non-crystalline In-Ga oxide of metal composition In:Ga = 2:1, In atom (bonded to 5 O; 3.22 Å from the defect) at an O vacancy (charge 0; the missing O was bonded to 3 In; nearest metals In at 1.7 Å, In at 2.0 Å, In at 2.2 Å, In at 3.2 Å and In at 3.3 Å)
functional: HSE06 on r2SCAN geometries
remark: such values missed their lab check, which had only other elements; a learned potential made the glass
quadrupole coupling C_Q of ¹¹⁵In: 423 MHz

monoclinic ZrO2 [P2_1/c], Pd replacing Zr, net spin moment: 0 μB for charge 0, 1 μB for charge -1
functional: r2SCAN
remark: such barriers missed their lab check, and real ones can be far lower
Marcus capture barrier (electron capture at charge 0): 0.42 eV

the gas-phase dissociative ionization e⁻ + In(NMe2) → In + NMe2⁺ (rearranged) + 2 e⁻
functional: B2GP-PLYP-D3(BJ)//ωB97X-D3(BJ)
remark: not checked against measurements
thermochemical threshold energy at 0 K: 8.29 eV

Si1 Ta2 [I4/mcm], free-standing 1.16 nm thick (110) film, 11-atomic-layer slab, both surfaces Ta-terminated, unrelaxed spacing of 0.75 Å to the subsurface Si layer, T = 300 K, transport along [1-1-1]
functional: r2SCAN
remark: not checked against measurements
ballistic conductance per width (Fermi level shifted by -0.2 eV): 8.75 G₀/nm
ballistic conductance per width (Fermi level shifted by -0.1 eV): 9.34 G₀/nm
ballistic conductance per width (Fermi level shifted by +0.1 eV): 7.13 G₀/nm
ballistic conductance per width (Fermi level shifted by +0.2 eV): 7.76 G₀/nm